First-principles data

amorphous-phase InGaZnO₄, In atom (bonded to 5 O and 1 H; to 6 O without the defect; 1.94 Å from the defect) at an O vacancy holding one H (charge +1; as H on metal; the missing O was bonded to 3 In and 1 Zn; nearest metals Zn at 2.1 Å, In at 2.1 Å, In at 2.6 Å, In at 2.8 Å and Ga at 3.0 Å) by HSE06 on r2SCAN geometries (remark: such values missed their lab check, which had only other elements; a learned potential made the glass; the structure isn't a minimum in HSE06) => C_Q (e²qQ/h) of ¹¹⁵In -247 MHz